Mg3P2(111) surface (Pn-3m), t_film = 3.5 Å
functional: PBE+D3
electron affinity: 2.72 eV

CdCl2 (P-4m2), nanosheet, 4 monolayers
functional: PBE+D3(BJ)
electron affinity: 4.72 eV

ZrSSe (P3m1), sheet, 3 layers
functional: HSE06@PBE
remark: doubtful
electron affinity: 4.78 eV

monoclinic ZrO2(010) surface (P2_1/c), t_film = 10.5 Å
functional: PBE0@PBE
electron affinity: 0.98 eV
expt.: ZrO2 (phase not stated): electron affinity = 2.07 eV

MoSSe, nanosheet, in-plane strain εxx = εyy = +1%
functional: DFT-PBEsol
remark: doubtful
electron affinity: 3.76 eV

wurtzite MgSe (P63mc), (11-20) surface, 4.2 Å film
functional: optB88-vdW
electron affinity: 3.22 eV

fergusonite YNbO4(110) surface, t_film = 9.5 Å
functional: DFT-PBEsol
electron affinity: 1.93 eV

Ga2Al2P3As(010) surface (Cm), t_film = 9.8 Å
functional: DFT (LDA)
electron affinity: 4.69 eV

Ga4AlN3P2 (R3m), (11-20) surface, 3.4 Å film
functional: DFT-r2SCAN
electron affinity: 3.28 eV

NaLiNb2Br12 (Pc), nanosheet, 2 monolayers
functional: r2SCAN+rVV10
remark: doubtful
electron affinity: 5.27 eV

3R-MoS2, nanosheet, number of layers: 1
functional: DFT (LDA)
electron affinity: 4.21 eV
expt.: MoS2 (P63/mmc): electron affinity = 4 eV

LaCoSi(100) surface (P4/nmm), t_film = 4.0 Å
functional: DFT (LDA)
electron affinity: 3.21 eV

marcasite-type OsP2(010) surface, t_film = 17.7 Å
functional: DFT (LDA)
electron affinity: 5.07 eV

WMoSe3Te (Pmn2_1), nanosheet, number of layers: 1
functional: PBE+D3(BJ)
remark: doubtful
electron affinity: 3.91 eV

Ta3N5(001) surface (Cmcm), t_film = 10.2 Å
functional: HSE06@PBE
electron affinity: 2.99 eV

InGa2P3 (P63mc), (10-10) surface, 6.8 Å film
functional: DFT-r2SCAN
electron affinity: 3.84 eV